DFT results

pyrite PdSe2 / WC / near-Fermi-level density of states (DOS, window half-width ≈ 0.4 eV): 0.554 states/eV per atom